Relaxed structures from a DFT study of Mg substituting for Ru at the coincidence interface of RuAl(110) with Ti-terminated TiN(111)

They can include metastable forms and reference structures, such as a clean host or a free molecule. Learned potentials proposed many of the starting structures, and made any amorphous part.

A periodic cell (Al78MgN63Ru77Ti84), relaxed in r2SCAN with the first 68 atoms held:
303
Lattice="-2.9827 8.4365 0 -17.8964 -4.2182 0 0.049 0.2962 22.4024" pbc="T T T"
N -12.57 -0.913 18.349
N -15.535 -0.338 18.343
N -14.607 4.693 18.337
N -14.542 -3.151 18.364
N -17.485 -2.55 18.403
N -9.612 -1.518 18.416
N -18.515 0.248 18.357
N -7.617 0.705 18.439
N -10.617 1.309 18.4
N -13.598 1.882 18.378
N -16.556 2.457 18.387
N -19.497 3.048 18.406
N -8.658 3.514 18.415
N -11.647 4.104 18.364
N -3.623 5.074 18.389
N -6.622 5.694 18.447
N -4.571 7.875 18.431
N -4.587 0.071 18.464
N -2.596 2.283 18.455
N -5.631 2.909 18.454
N -9.627 6.313 18.472
Ti -12.896 -2.577 19.523
Ti -15.791 -1.997 19.533
Ti -11.995 2.434 19.497
Ti -0.883 2.808 19.515
Ti -14.958 3.036 19.514
Ti -12.997 5.222 19.54
Ti -4.922 6.165 19.546
Ti -7.98 -0.923 19.558
Ti -10.929 -0.317 19.562
Ti -13.887 0.222 19.587
Ti -2.849 0.608 19.623
Ti -16.855 0.752 19.596
Ti -5.904 1.201 19.615
Ti -8.972 1.828 19.593
Ti -3.946 3.429 19.582
Ti -17.883 3.623 19.553
Ti -7.011 4.033 19.61
Ti -10.038 4.619 19.611
Ti -1.94 5.539 19.564
Ti -7.95 6.827 19.589
Ti -2.895 8.449 19.572
Ru -15.34 4.634 21.64
Ru -18.453 4.808 21.649
Ru -12.335 0.42 21.672
Ru -9.36 0.365 21.673
Ru -15.378 0.53 21.69
Ru -18.414 0.641 21.697
Ru -0.652 0.641 21.748
Ru -12.19 4.625 21.726
Ru -3.452 4.836 21.716
Ru -6.486 0.363 21.788
Ru -9.165 4.659 21.817
Ru -6.302 4.822 21.774
Al -10.859 -1.746 21.929
Al -13.932 -1.593 21.899
Al -17.003 -1.483 21.92
Ru -3.638 0.549 21.852
Al -13.752 2.548 21.922
Al -10.732 2.527 21.921
Al -16.845 2.63 21.941
Al -7.798 2.546 21.99
Al -4.996 2.647 22.024
Al -2.088 2.718 21.974
Al -19.919 2.755 21.967
Al -10.791 6.669 22.092
Al -4.99 6.977 22.1
Al -7.888 6.814 22.215
Al -16.958 -3.952 1.53
Ru -15.452 -1.879 1.525
Ru -12.426 -1.933 1.519
Al -16.938 0.247 1.503
Al -13.91 0.188 1.492
Al -10.909 0.156 1.51
Ru -15.4 2.309 1.537
Al -16.921 4.436 1.484
Al -13.89 4.381 1.5
Al -2.032 4.484 1.542
Ru -9.429 -1.961 1.593
Ru -18.445 -1.84 1.585
Al -7.956 0.174 1.601
Al -2.045 0.269 1.621
Ru -12.385 2.272 1.551
Ru -9.415 2.277 1.596
Ru -6.463 2.311 1.643
Ru -18.427 2.362 1.557
Ru -3.511 2.355 1.632
Al -10.882 4.365 1.597
Al -4.966 4.452 1.619
Ru -3.509 6.599 1.636
Al -5.016 0.218 1.678
Al -7.902 4.404 1.663
Ru -9.439 6.492 1.728
Ru -6.456 6.565 1.733
Al -13.943 -1.901 3.616
Ru -18.42 0.224 3.642
Ru -15.429 0.212 3.602
Ru -12.422 0.2 3.615
Ru -18.411 4.436 3.625
Ru -15.419 4.419 3.609
Al -16.923 -1.89 3.674
Al -10.937 -1.913 3.662
Ru -9.442 0.198 3.672
Ru -6.477 0.203 3.746
Ru -0.512 0.231 3.692
Al -19.897 2.334 3.717
Al -16.92 2.323 3.655
Al -13.921 2.308 3.654
Al -10.926 2.305 3.704
Al -2.009 2.332 3.738
Ru -12.431 4.402 3.656
Ru -9.439 4.408 3.732
Ru -6.451 4.428 3.748
Ru -3.489 4.444 3.708
Ru -3.49 0.225 3.751
Al -7.951 2.311 3.76
Al -4.98 2.323 3.779
Al -10.954 6.52 3.757
Al -7.939 6.536 3.81
Al -4.964 6.55 3.806
Ru -12.463 -1.895 5.709
Al -16.924 0.196 5.704
Al -13.94 0.218 5.673
Al -10.93 0.218 5.737
Al -16.917 4.415 5.72
Al -13.939 4.436 5.737
Ru -18.395 -1.922 5.818
Ru -15.415 -1.913 5.751
Ru -9.46 -1.892 5.798
Al -7.975 0.218 5.84
Al -1.984 0.198 5.837
Ru -18.404 2.299 5.798
Ru -15.437 2.317 5.753
Ru -12.447 2.335 5.772
Ru -9.456 2.334 5.844
Al -19.881 4.415 5.769
Al -10.96 4.44 5.805
Al -7.962 4.429 5.85
Al -1.989 4.41 5.787
Ru -9.434 6.549 5.844
Al -4.971 0.218 5.866
Ru -6.472 2.322 5.893
Ru -3.477 2.309 5.878
Al -4.971 4.421 5.852
Ru -6.462 6.536 5.9
Ru -3.466 6.521 5.863
Al -11.03 -1.87 7.746
Al -13.885 -1.902 7.818
Ru -15.431 0.178 7.776
Ru -12.458 0.264 7.773
Al -13.993 2.344 7.838
Al -10.902 6.574 7.843
Al -16.852 -1.961 7.889
Ru -18.379 0.141 7.877
Ru -0.458 0.152 7.927
Al -16.927 2.284 7.883
Al -10.999 2.385 7.9
Ru -18.376 4.393 7.871
Ru -15.437 4.432 7.851
Ru -3.454 4.388 7.943
Ru -12.483 4.496 7.935
Ru -9.486 0.219 7.973
Ru -6.473 0.239 7.986
Ru -3.46 0.185 7.984
Al -19.853 2.264 7.966
Al -4.96 2.315 8.015
Al -1.949 2.257 7.982
Al -7.997 2.351 8.001
Ru -6.487 4.44 7.973
Ru -9.493 4.461 7.953
Al -4.952 6.504 7.998
Al -7.988 6.555 8.009
Al -13.947 0.233 9.697
Al -16.845 0.047 9.82
Al -11.172 0.489 9.853
Al -19.739 4.327 9.937
Al -1.924 4.286 9.948
Al -16.861 4.374 9.882
Al -14.137 4.422 9.933
Mg -9.506 -1.683 10.044
Al -1.855 0.093 9.994
Al -4.93 0.2 10.02
Al -7.858 0.452 10.031
Al -11.025 4.403 9.968
Al -4.962 4.445 9.962
Al -8.099 4.492 9.996
Ru -15.164 -1.942 10.069
Ru -12.248 -1.757 10.102
Ru -15.555 2.202 10.143
Ru -12.702 2.434 10.104
Ru -18.188 -2.038 10.17
Ru -18.393 2.197 10.198
Ru -9.609 2.358 10.185
Ru -3.427 6.415 10.213
Ru -6.482 6.512 10.219
Ru -3.383 2.235 10.266
Ru -6.441 2.473 10.279
Ru -9.601 6.622 10.254
Ti -12.941 -2.588 12.29
Ti -15.999 -1.986 12.291
Ti -13.901 0.236 12.323
Ti -11.8 2.431 12.314
Ti -1.043 2.827 12.344
Ti -14.84 3.01 12.318
Ti -17.89 3.629 12.333
Ti -4.98 6.306 12.322
Ti -7.935 6.823 12.328
Ti -7.861 -1.037 12.429
Ti -10.887 -0.433 12.403
Ti -3.062 0.618 12.381
Ti -16.922 0.891 12.369
Ti -5.948 1.21 12.396
Ti -8.836 1.82 12.397
Ti -3.954 3.434 12.361
Ti -6.877 4.022 12.4
Ti -9.846 4.627 12.42
Ti -12.882 5.185 12.371
Ti -2 5.736 12.35
Ti -3.057 8.468 12.398
N -14.264 -1.453 13.449
N -16.258 -3.662 13.457
N -11.237 -2.086 13.484
N -17.266 -0.82 13.486
N -9.24 0.136 13.524
N -12.21 0.739 13.455
N -1.369 1.17 13.511
N -15.22 1.36 13.478
N -18.215 1.982 13.527
N -13.183 3.542 13.505
N -2.339 4.009 13.508
N -16.208 4.15 13.462
N -5.279 4.6 13.528
N -8.237 5.173 13.541
N -11.227 5.748 13.519
N -6.276 -0.463 13.579
N -4.309 1.771 13.554
N -7.226 2.367 13.582
N -10.189 2.954 13.551
N -3.323 6.809 13.557
N -6.304 7.392 13.571
Ti -14.589 -3.134 14.642
Ti -17.563 -2.52 14.685
Ti -9.572 -1.545 14.719
Ti -12.575 -0.936 14.673
Ti -15.572 -0.323 14.669
Ti -18.569 0.302 14.703
Ti -10.562 1.28 14.703
Ti -13.54 1.864 14.662
Ti -2.642 2.298 14.722
Ti -16.535 2.491 14.681
Ti -19.526 3.116 14.706
Ti -11.561 4.099 14.728
Ti -14.571 4.702 14.678
Ti -3.637 5.135 14.717
Ti -6.615 5.711 14.729
Ti -9.576 6.286 14.738
Ti -4.632 7.932 14.748
Ti -4.642 0.084 14.774
Ti -7.613 0.685 14.759
Ti -5.603 2.897 14.762
Ti -8.569 3.501 14.769
N -12.909 -2.606 15.911
N -15.884 -2.005 15.922
N -10.921 -0.392 15.939
N -13.903 0.206 15.91
N -16.881 0.806 15.928
N -11.912 2.413 15.939
N -14.897 3.012 15.919
N -17.874 3.625 15.932
N -12.91 5.234 15.939
N -7.932 -0.991 15.986
N -2.97 0.624 15.994
N -5.945 1.227 16.012
N -8.928 1.824 15.986
N -0.976 2.823 15.955
N -3.961 3.432 15.984
N -6.942 4.044 16.002
N -9.923 4.639 15.987
N -1.971 5.638 15.958
N -4.956 6.25 15.987
N -7.933 6.849 16.009
N -2.964 8.452 15.96
Ti -14.215 -1.466 17.148
Ti -11.241 -2.057 17.176
Ti -17.206 -0.876 17.167
Ti -6.28 -0.45 17.243
Ti -9.281 0.165 17.221
Ti -12.262 0.757 17.184
Ti -1.29 1.141 17.229
Ti -15.223 1.345 17.192
Ti -18.198 1.922 17.198
Ti -7.27 2.357 17.244
Ti -10.273 2.964 17.194
Ti -13.266 3.557 17.152
Ti -2.313 3.941 17.208
Ti -16.232 4.161 17.159
Ti -5.303 4.565 17.238
Ti -19.194 4.759 17.193
Ti -11.267 5.781 17.229
Ti -3.269 6.755 17.213
Ti -6.263 7.378 17.25
Ti -4.267 1.754 17.273
Ti -8.293 5.194 17.261

A periodic cell (Al78MgN63Ru77Ti84), relaxed in r2SCAN with the first 68 atoms held:
303
Lattice="-2.9827 8.4365 0 -17.8964 -4.2182 0 0.049 0.2962 22.4024" pbc="T T T"
N -12.57 -0.913 18.349
N -15.535 -0.338 18.343
N -14.607 4.693 18.337
N -14.542 -3.151 18.364
N -17.485 -2.55 18.403
N -9.612 -1.518 18.416
N -18.515 0.248 18.357
N -7.617 0.705 18.439
N -10.617 1.309 18.4
N -13.598 1.882 18.378
N -16.556 2.457 18.387
N -19.497 3.048 18.406
N -8.658 3.514 18.415
N -11.647 4.104 18.364
N -3.623 5.074 18.389
N -6.622 5.694 18.447
N -4.571 7.875 18.431
N -4.587 0.071 18.464
N -2.596 2.283 18.455
N -5.631 2.909 18.454
N -9.627 6.313 18.472
Ti -12.896 -2.577 19.523
Ti -15.791 -1.997 19.533
Ti -11.995 2.434 19.497
Ti -0.883 2.808 19.515
Ti -14.958 3.036 19.514
Ti -12.997 5.222 19.54
Ti -4.922 6.165 19.546
Ti -7.98 -0.923 19.558
Ti -10.929 -0.317 19.562
Ti -13.887 0.222 19.587
Ti -2.849 0.608 19.623
Ti -16.855 0.752 19.596
Ti -5.904 1.201 19.615
Ti -8.972 1.828 19.593
Ti -3.946 3.429 19.582
Ti -17.883 3.623 19.553
Ti -7.011 4.033 19.61
Ti -10.038 4.619 19.611
Ti -1.94 5.539 19.564
Ti -7.95 6.827 19.589
Ti -2.895 8.449 19.572
Ru -15.34 4.634 21.64
Ru -18.453 4.808 21.649
Ru -12.335 0.42 21.672
Ru -9.36 0.365 21.673
Ru -15.378 0.53 21.69
Ru -18.414 0.641 21.697
Ru -0.652 0.641 21.748
Ru -12.19 4.625 21.726
Ru -3.452 4.836 21.716
Ru -6.486 0.363 21.788
Ru -9.165 4.659 21.817
Ru -6.302 4.822 21.774
Al -10.859 -1.746 21.929
Al -13.932 -1.593 21.899
Al -17.003 -1.483 21.92
Ru -3.638 0.549 21.852
Al -13.752 2.548 21.922
Al -10.732 2.527 21.921
Al -16.845 2.63 21.941
Al -7.798 2.546 21.99
Al -4.996 2.647 22.024
Al -2.088 2.718 21.974
Al -19.919 2.755 21.967
Al -10.791 6.669 22.092
Al -4.99 6.977 22.1
Al -7.888 6.814 22.215
Al -16.961 -3.949 1.529
Ru -15.455 -1.878 1.529
Ru -12.43 -1.931 1.524
Al -16.942 0.249 1.503
Al -13.929 0.193 1.469
Al -10.91 0.162 1.501
Ru -15.406 2.315 1.538
Al -16.923 4.439 1.487
Al -13.893 4.386 1.509
Al -2.037 4.488 1.54
Ru -9.435 -1.961 1.6
Ru -18.449 -1.837 1.584
Al -7.963 0.175 1.594
Al -2.05 0.271 1.62
Ru -12.391 2.282 1.558
Ru -9.419 2.284 1.597
Ru -6.468 2.314 1.644
Ru -18.431 2.365 1.558
Ru -3.514 2.359 1.63
Al -10.89 4.369 1.607
Al -4.975 4.454 1.623
Ru -3.514 6.603 1.637
Al -5.01 0.22 1.655
Al -7.912 4.406 1.671
Ru -9.444 6.487 1.737
Ru -6.462 6.567 1.738
Al -13.945 -1.901 3.637
Ru -18.43 0.23 3.641
Ru -15.438 0.217 3.6
Ru -12.462 0.204 3.57
Ru -18.419 4.443 3.627
Ru -15.426 4.429 3.616
Al -16.932 -1.884 3.673
Al -10.946 -1.905 3.685
Ru -9.452 0.199 3.662
Ru -6.455 0.206 3.705
Ru -3.499 0.227 3.748
Ru -0.52 0.236 3.69
Al -19.904 2.341 3.715
Al -16.927 2.331 3.655
Al -13.935 2.325 3.658
Al -10.934 2.312 3.71
Al -2.02 2.336 3.737
Ru -12.437 4.416 3.671
Ru -9.454 4.412 3.748
Ru -3.494 4.452 3.706
Al -7.967 2.314 3.772
Al -4.983 2.334 3.777
Ru -6.466 4.433 3.754
Al -10.965 6.529 3.787
Al -7.96 6.53 3.837
Al -4.976 6.553 3.808
Al -11.037 0.224 5.603
Al -16.937 0.206 5.701
Al -13.941 0.226 5.669
Al -7.898 0.225 5.707
Al -16.93 4.431 5.725
Ru -18.409 -1.915 5.812
Ru -15.431 -1.901 5.753
Ru -12.46 -1.883 5.754
Al -1.998 0.204 5.835
Ru -18.417 2.31 5.795
Ru -15.452 2.327 5.757
Ru -12.467 2.356 5.775
Al -19.893 4.425 5.769
Al -4.976 4.428 5.846
Al -2.002 4.416 5.787
Al -13.951 4.459 5.752
Al -10.975 4.454 5.828
Ru -9.475 -1.812 5.894
Al -4.991 0.216 5.863
Ru -9.482 2.271 5.923
Ru -6.475 2.329 5.89
Ru -3.489 2.312 5.878
Al -7.983 4.426 5.864
Ru -9.468 6.549 5.895
Ru -6.473 6.542 5.908
Ru -3.476 6.528 5.861
Al -13.914 -1.893 7.824
Ru -15.44 0.197 7.768
Ru -12.393 0.281 7.785
Al -14.003 2.359 7.837
Al -16.875 -1.943 7.881
Al -11.081 -1.947 7.898
Ru -18.394 0.154 7.873
Ru -0.478 0.166 7.924
Mg -9.493 0.266 7.909
Al -16.952 2.292 7.887
Al -11.121 2.497 7.941
Ru -18.402 4.402 7.873
Ru -15.474 4.417 7.867
Ru -3.469 4.395 7.945
Ru -12.517 4.527 7.934
Ru -6.564 0.242 7.989
Ru -3.482 0.197 7.982
Al -19.871 2.273 7.965
Al -4.985 2.319 8.019
Al -1.968 2.269 7.976
Al -7.891 2.46 8.018
Ru -9.493 4.428 7.985
Ru -6.47 4.486 7.974
Al -10.895 6.48 8.007
Al -4.948 6.53 8.003
Al -7.999 6.562 8.022
Al -13.981 0.256 9.684
Al -16.872 0.081 9.812
Al -19.764 4.342 9.936
Al -1.941 4.294 9.947
Al -16.881 4.41 9.893
Al -14.095 4.534 9.934
Ru -15.243 -1.919 10.05
Al -1.865 0.101 9.994
Al -4.946 0.201 10.013
Al -11.242 0.434 9.967
Al -4.981 4.437 9.976
Al -11.114 4.515 10.005
Al -8.076 4.492 10.007
Ru -12.415 -1.746 10.109
Al -7.853 0.366 10.131
Ru -15.565 2.235 10.139
Ru -12.726 2.45 10.102
Ru -18.222 -2.023 10.162
Ru -9.522 -1.682 10.206
Ru -18.409 2.219 10.201
Ru -9.648 2.342 10.156
Ru -3.431 6.42 10.217
Ru -6.468 6.527 10.227
Ru -3.404 2.237 10.264
Ru -6.488 2.447 10.275
Ru -9.515 6.596 10.253
Ti -12.938 -2.59 12.304
Ti -15.996 -1.99 12.291
Ti -13.863 0.232 12.314
Ti -11.799 2.431 12.31
Ti -1.041 2.827 12.342
Ti -14.813 3.02 12.299
Ti -17.887 3.621 12.336
Ti -12.841 5.23 12.296
Ti -4.98 6.308 12.322
Ti -7.94 6.831 12.338
Ti -7.901 -1.068 12.397
Ti -10.841 -0.466 12.391
Ti -3.063 0.62 12.383
Ti -16.907 0.891 12.367
Ti -5.954 1.196 12.403
Ti -8.826 1.833 12.384
Ti -3.953 3.436 12.365
Ti -6.872 4.026 12.414
Ti -9.83 4.616 12.425
Ti -1.997 5.734 12.351
Ti -3.055 8.465 12.399
N -14.259 -1.453 13.445
N -11.23 -2.097 13.475
N -17.259 -0.82 13.48
N -9.225 0.141 13.513
N -12.197 0.738 13.45
N -1.365 1.171 13.511
N -15.205 1.359 13.462
N -18.209 1.979 13.525
N -10.185 2.947 13.545
N -13.17 3.547 13.496
N -2.335 4.008 13.508
N -16.198 4.142 13.459
N -5.275 4.601 13.533
N -19.237 4.772 13.458
N -8.231 5.174 13.546
N -11.209 5.736 13.52
N -6.276 -0.467 13.577
N -4.307 1.771 13.556
N -7.223 2.363 13.584
N -3.319 6.808 13.559
N -6.298 7.396 13.576
Ti -14.583 -3.136 14.643
Ti -17.558 -2.521 14.686
Ti -9.568 -1.552 14.706
Ti -12.57 -0.933 14.672
Ti -15.564 -0.323 14.663
Ti -18.562 0.301 14.701
Ti -10.563 1.276 14.699
Ti -13.535 1.858 14.654
Ti -2.638 2.299 14.722
Ti -16.527 2.49 14.676
Ti -19.52 3.115 14.707
Ti -11.56 4.094 14.726
Ti -14.557 4.698 14.671
Ti -3.634 5.135 14.719
Ti -6.608 5.711 14.731
Ti -9.568 6.292 14.741
Ti -4.628 7.933 14.748
Ti -4.637 0.085 14.775
Ti -7.61 0.677 14.758
Ti -5.599 2.895 14.764
Ti -8.565 3.499 14.771
N -12.902 -2.608 15.906
N -15.879 -2.005 15.92
N -10.917 -0.394 15.937
N -13.898 0.205 15.907
N -16.876 0.805 15.925
N -11.91 2.412 15.934
N -14.89 3.011 15.914
N -17.87 3.624 15.931
N -12.906 5.232 15.937
N -7.929 -0.992 15.986
N -2.967 0.624 15.994
N -5.943 1.226 16.013
N -8.925 1.822 15.984
N -0.973 2.823 15.954
N -3.959 3.432 15.985
N -6.939 4.043 16.003
N -9.922 4.639 15.984
N -1.966 5.637 15.958
N -4.953 6.25 15.99
N -7.931 6.85 16.009
N -2.961 8.452 15.96
Ti -14.212 -1.466 17.144
Ti -13.264 3.556 17.148
Ti -11.24 -2.058 17.172
Ti -17.204 -0.876 17.166
Ti -6.279 -0.449 17.247
Ti -9.28 0.164 17.218
Ti -12.26 0.758 17.183
Ti -1.289 1.141 17.228
Ti -15.221 1.344 17.189
Ti -18.196 1.922 17.197
Ti -7.269 2.357 17.243
Ti -10.271 2.962 17.192
Ti -2.311 3.941 17.208
Ti -16.23 4.161 17.155
Ti -5.302 4.565 17.239
Ti -19.192 4.759 17.193
Ti -11.267 5.78 17.225
Ti -3.268 6.755 17.213
Ti -6.263 7.378 17.249
Ti -4.266 1.754 17.273
Ti -8.294 5.192 17.26

A periodic cell (Al78MgN63Ru77Ti84), relaxed in r2SCAN with the first 68 atoms held:
303
Lattice="-2.9827 8.4365 0 -17.8964 -4.2182 0 0.049 0.2962 22.4024" pbc="T T T"
N -12.57 -0.913 18.349
N -15.535 -0.338 18.343
N -14.607 4.693 18.337
N -14.542 -3.151 18.364
N -17.485 -2.55 18.403
N -9.612 -1.518 18.416
N -18.515 0.248 18.357
N -7.617 0.705 18.439
N -10.617 1.309 18.4
N -13.598 1.882 18.378
N -16.556 2.457 18.387
N -19.497 3.048 18.406
N -8.658 3.514 18.415
N -11.647 4.104 18.364
N -3.623 5.074 18.389
N -6.622 5.694 18.447
N -4.571 7.875 18.431
N -4.587 0.071 18.464
N -2.596 2.283 18.455
N -5.631 2.909 18.454
N -9.627 6.313 18.472
Ti -12.896 -2.577 19.523
Ti -15.791 -1.997 19.533
Ti -11.995 2.434 19.497
Ti -0.883 2.808 19.515
Ti -14.958 3.036 19.514
Ti -12.997 5.222 19.54
Ti -4.922 6.165 19.546
Ti -7.98 -0.923 19.558
Ti -10.929 -0.317 19.562
Ti -13.887 0.222 19.587
Ti -2.849 0.608 19.623
Ti -16.855 0.752 19.596
Ti -5.904 1.201 19.615
Ti -8.972 1.828 19.593
Ti -3.946 3.429 19.582
Ti -17.883 3.623 19.553
Ti -7.011 4.033 19.61
Ti -10.038 4.619 19.611
Ti -1.94 5.539 19.564
Ti -7.95 6.827 19.589
Ti -2.895 8.449 19.572
Ru -15.34 4.634 21.64
Ru -18.453 4.808 21.649
Ru -12.335 0.42 21.672
Ru -9.36 0.365 21.673
Ru -15.378 0.53 21.69
Ru -18.414 0.641 21.697
Ru -0.652 0.641 21.748
Ru -12.19 4.625 21.726
Ru -3.452 4.836 21.716
Ru -6.486 0.363 21.788
Ru -9.165 4.659 21.817
Ru -6.302 4.822 21.774
Al -10.859 -1.746 21.929
Al -13.932 -1.593 21.899
Al -17.003 -1.483 21.92
Ru -3.638 0.549 21.852
Al -13.752 2.548 21.922
Al -10.732 2.527 21.921
Al -16.845 2.63 21.941
Al -7.798 2.546 21.99
Al -4.996 2.647 22.024
Al -2.088 2.718 21.974
Al -19.919 2.755 21.967
Al -10.791 6.669 22.092
Al -4.99 6.977 22.1
Al -7.888 6.814 22.215
Al -16.957 -3.943 1.53
Ru -15.452 -1.868 1.531
Ru -12.426 -1.92 1.527
Al -13.908 0.197 1.496
Al -10.909 0.166 1.518
Al -16.938 0.255 1.505
Ru -15.401 2.318 1.538
Al -16.936 4.447 1.46
Al -13.887 4.39 1.494
Al -2.035 4.491 1.54
Ru -9.43 -1.949 1.599
Ru -18.445 -1.833 1.584
Al -7.962 0.182 1.609
Al -2.047 0.277 1.62
Ru -12.387 2.278 1.554
Ru -9.415 2.28 1.601
Ru -6.46 2.315 1.643
Ru -18.431 2.369 1.556
Ru -3.513 2.364 1.632
Al -10.887 4.369 1.588
Al -7.884 4.409 1.639
Al -4.967 4.46 1.62
Ru -3.511 6.609 1.637
Al -5.017 0.224 1.679
Ru -9.442 6.502 1.734
Ru -6.459 6.576 1.737
Al -13.934 -1.875 3.645
Ru -18.428 0.237 3.64
Ru -15.428 0.228 3.603
Ru -12.42 0.214 3.623
Ru -15.454 4.437 3.566
Ru -12.429 4.427 3.65
Ru -18.411 4.456 3.626
Al -16.923 -1.873 3.676
Al -10.942 -1.898 3.689
Ru -9.45 0.205 3.689
Ru -6.482 0.217 3.748
Ru -0.513 0.246 3.691
Al -16.932 2.333 3.652
Al -13.92 2.328 3.656
Al -10.926 2.325 3.71
Al -2.012 2.347 3.735
Al -19.898 2.352 3.719
Ru -9.408 4.432 3.686
Ru -6.454 4.447 3.75
Ru -3.492 4.461 3.707
Ru -3.492 0.241 3.751
Al -7.95 2.319 3.759
Al -4.984 2.338 3.779
Al -10.962 6.542 3.787
Al -7.95 6.562 3.835
Al -4.968 6.566 3.808
Al -14.037 4.447 5.601
Al -16.934 0.217 5.695
Al -13.941 0.242 5.678
Ru -15.455 2.337 5.745
Al -16.906 4.45 5.728
Al -10.87 4.448 5.677
Ru -18.401 -1.9 5.813
Ru -15.418 -1.891 5.76
Ru -12.439 -1.864 5.767
Al -10.931 0.241 5.758
Al -7.975 0.23 5.844
Al -1.984 0.22 5.834
Ru -18.408 2.326 5.799
Ru -12.455 2.411 5.821
Ru -9.446 2.353 5.84
Al -19.88 4.438 5.77
Al -1.999 4.434 5.786
Ru -9.464 -1.935 5.911
Al -4.977 0.237 5.862
Ru -3.481 2.33 5.873
Ru -6.475 2.35 5.895
Al -4.977 4.444 5.856
Al -7.977 4.462 5.853
Ru -3.471 6.543 5.862
Ru -9.46 6.575 5.893
Ru -6.463 6.558 5.906
Al -13.886 -1.878 7.837
Ru -15.463 0.171 7.778
Ru -12.48 0.334 7.792
Al -14.108 2.258 7.839
Al -16.878 -1.95 7.888
Al -11.049 -1.701 7.924
Ru -18.392 0.172 7.867
Ru -0.46 0.174 7.925
Al -16.928 2.32 7.883
Al -10.906 2.315 7.899
Ru -18.363 4.422 7.875
Ru -15.331 4.472 7.886
Mg -12.51 4.486 7.86
Al -7.904 -1.711 8.024
Ru -3.455 0.217 7.975
Ru -9.462 0.271 7.954
Ru -6.454 0.316 7.99
Al -19.856 2.296 7.963
Al -1.955 2.288 7.975
Al -8.012 2.404 8.009
Al -4.955 2.361 8.019
Ru -3.465 4.418 7.95
Ru -9.601 4.516 7.969
Ru -6.506 4.468 7.977
Al -4.957 6.527 8.002
Al -7.984 6.592 8.016
Al -13.98 0.3 9.714
Al -16.877 0.106 9.815
Al -11.098 0.458 9.851
Al -1.92 4.318 9.945
Al -19.751 4.364 9.933
Al -16.864 4.446 9.877
Al -1.857 0.116 9.992
Al -4.906 0.231 10.021
Al -7.955 0.412 10.008
Ru -12.676 2.54 10.038
Al -8.11 4.532 9.989
Al -4.984 4.451 9.97
Ru -15.235 -1.893 10.054
Ru -12.402 -1.671 10.134
Ru -15.555 2.269 10.138
Al -14.161 4.583 10.082
Al -11.062 4.599 10.115
Ru -18.211 -2.006 10.165
Ru -18.396 2.248 10.196
Ru -9.653 2.455 10.189
Ru -3.424 6.434 10.217
Ru -6.462 6.535 10.225
Ru -9.498 6.675 10.241
Ru -9.508 -1.664 10.258
Ru -3.382 2.266 10.265
Ru -6.487 2.464 10.28
Ti -12.931 -2.605 12.306
Ti -16.002 -1.998 12.292
Ti -10.86 -0.486 12.349
Ti -13.881 0.205 12.333
Ti -11.79 2.425 12.279
Ti -1.047 2.823 12.344
Ti -14.825 3.011 12.326
Ti -17.884 3.616 12.33
Ti -12.844 5.201 12.343
Ti -4.981 6.305 12.32
Ti -7.944 6.833 12.337
Ti -7.923 -1.073 12.351
Ti -3.062 0.615 12.384
Ti -16.913 0.88 12.373
Ti -5.962 1.188 12.389
Ti -8.836 1.826 12.383
Ti -3.957 3.428 12.361
Ti -6.879 4.016 12.394
Ti -2 5.731 12.354
Ti -3.055 8.461 12.397
Ti -9.825 4.61 12.464
N -12.205 0.729 13.432
N -11.228 -2.102 13.481
N -14.262 -1.465 13.451
N -17.263 -0.828 13.484
N -9.237 0.128 13.499
N -1.368 1.166 13.511
N -15.213 1.346 13.472
N -4.314 1.767 13.549
N -18.212 1.975 13.525
N -13.171 3.529 13.501
N -2.341 4.006 13.509
N -16.2 4.133 13.468
N -5.281 4.596 13.528
N -19.236 4.765 13.458
N -8.226 5.174 13.549
N -11.211 5.738 13.528
N -6.281 -0.473 13.572
N -7.227 2.358 13.578
N -10.192 2.939 13.553
N -3.321 6.804 13.558
N -6.3 7.393 13.574
Ti -14.584 -3.14 14.645
Ti -17.562 -2.526 14.686
Ti -9.567 -1.553 14.704
Ti -12.567 -0.94 14.673
Ti -15.57 -0.33 14.672
Ti -18.567 0.296 14.702
Ti -7.612 0.671 14.746
Ti -10.57 1.266 14.687
Ti -13.535 1.851 14.655
Ti -2.643 2.296 14.721
Ti -16.532 2.481 14.68
Ti -19.523 3.11 14.706
Ti -11.561 4.08 14.733
Ti -14.562 4.692 14.688
Ti -3.638 5.132 14.719
Ti -6.615 5.708 14.727
Ti -9.573 6.295 14.742
Ti -4.629 7.93 14.748
Ti -4.638 0.086 14.773
Ti -5.605 2.89 14.758
Ti -8.567 3.493 14.772
N -12.904 -2.611 15.909
N -15.881 -2.01 15.922
N -10.918 -0.397 15.934
N -13.899 0.2 15.908
N -16.879 0.801 15.928
N -11.91 2.405 15.934
N -14.892 3.005 15.918
N -17.872 3.62 15.932
N -12.906 5.23 15.941
N -7.931 -0.992 15.983
N -2.97 0.622 15.994
N -5.947 1.224 16.009
N -8.927 1.816 15.98
N -0.975 2.82 15.955
N -3.963 3.429 15.983
N -6.94 4.04 16.002
N -9.922 4.638 15.986
N -1.97 5.634 15.957
N -4.954 6.248 15.989
N -7.932 6.849 16.009
N -2.963 8.449 15.96
Ti -14.212 -1.469 17.145
Ti -11.241 -2.059 17.172
Ti -17.205 -0.878 17.167
Ti -6.28 -0.451 17.242
Ti -9.28 0.162 17.215
Ti -12.26 0.757 17.182
Ti -1.291 1.14 17.227
Ti -15.221 1.344 17.191
Ti -18.197 1.92 17.198
Ti -7.269 2.355 17.242
Ti -10.27 2.96 17.191
Ti -13.265 3.554 17.151
Ti -2.312 3.94 17.208
Ti -16.23 4.16 17.158
Ti -5.303 4.564 17.237
Ti -19.194 4.757 17.193
Ti -11.268 5.779 17.226
Ti -3.268 6.754 17.214
Ti -6.264 7.377 17.248
Ti -4.267 1.754 17.272
Ti -8.295 5.192 17.262
